Computed values

| crystal | functional | remark | segregation energy relative to the same defect in bulk NiAl (negative = favourable) [eV] |
|---|---|---|---|
| migration of the complex of substitutional W and a vacancy on Ni sites along the Σ3 (111) symmetric tilt grain boundary about [1-10] in CsCl-structured NiAl | RPBE | not checked against measurements | -0.49 |